Calculated properties

Compound & Space group & System & Method & Result \\
\hline
γ′-tetracobalt nitride & - & substitutional Fe on the Co site (12-fold site), substituted fraction x = 1/32 & OFR2 & average DOS within approximately ±0.4 eV of the Fermi level 0.992 states/eV per atom; spin polarization near the Fermi level -71.42 %; net spin magnetisation per cell 51.75 μ_B; largest on-site spin moment 3.099 μ_B \\
Ag$_{2}$Cr$_{2}$TiSe$_{6}$ & P$\bar{3}$1m & (10$\bar{1}$0) slab, film 10.8 angstroms in thickness & GGA-PBEsol & average DOS within approximately ±0.2 eV of the Fermi level 0.164 states/eV per atom; spin polarization near the Fermi level 97.68 %; largest on-site spin moment 2.844 μ_B \\
ScRhGa$_{5}$ & P4/mmm & substitutional Ni on the Rh site, substituted fraction x = 1/4 & HSE06 hybrid DFT & average DOS within approximately ±0.4 eV of the Fermi level 0.242 states/eV per atom \\
YRh$_{2}$B$_{2}$C & I4/mmm & (100) slab, film 7.5 angstroms in thickness & r2SCAN meta-GGA & ⟨d$_{NN}$⟩ 1.876 angstrom; vertical distance between the film's topmost and bottommost nuclei 5.696 angstrom; shortest interatomic distance 1.458 angstrom \\
NbCrN & P4/nmm & (101) slab, film 8.3 angstroms in thickness & r2SCAN meta-GGA & γ$_{surf}$ 3.69 J/m² \\
Nb$_{6}$WRh & Pm$\bar{3}$ & substitutional Mn on the W site, substituted fraction x = 1/4 & HSE06 hybrid DFT & average DOS within approximately ±0.4 eV of the Fermi level 0.693 states/eV per atom \\
ZrTi$_{4}$Co & P4/mmm & - & MACE-MPA-0 (machine-learned potential) & c$_{44}$ 46.89 GPa; isotropic Poisson ratio (VRH) 0.376; polycrystalline P-wave velocity 5.576 km/s; speed of sound (shear waves, polycrystal) 2.489 km/s; θ$_{D}$^el 326.4 K \\
Ba$_{3}$Ti$_{2}$PbO$_{9}$ & P$\bar{3}$m1 & neutral Pb interstitial, 30-atom host supercell, chemical potentials taken from the elemental phases & r2SCAN meta-GGA & formation energy E$_{f}$ 6.37 eV \\